DFT results

According to r2SCAN+rVV10, KIn3Al4Se8 (P1, #1) has a density of 4.38 g/cm³, an energy above competing phases of 35 meV/atom and a cohesive energy of 3.77 eV/atom.

According to DFT-r2SCAN, HfMo2Mn (P3m1, #156) has a formation energy of -0.03 eV per atom.

According to r2SCAN+rVV10, CuNiFeKrS4 (P1, #1) has a density of 4.11 g/cm³, an energy above competing phases of 87 meV/atom, a cohesive energy of 3.65 eV/atom and a states at Fermi level of 0.31 per eV per atom.

According to DFT-r2SCAN, RbLu(SO4)2 (P2/c) has a shear modulus of 25 GPa and a Young's modulus of 61 GPa.